compound & case & method & remark & stable charge state at the Si VBM [e] & charge state of lowest formation energy at the Si conduction band minimum [e] \\
\hline
SiO2 on Si(001) & Si dangling bond (backed by three Si, a model of the Pb1 centre) with added S near the interface, 0.7 Å into the Si from interface 2 & DFT-HSE06 & one site in one model; shallow levels aren't counted; a lower structure may be missing; the passivant also bonds to other atoms & 1 & -1 \\